{"formula": "gaseous InCp3⁻", "case": "doublet, rearranged, anion of: tris(cyclopentadienyl)indium", "xc": "ωB97X-D3(BJ)", "smallest In–C separation [angstrom]": 2.368}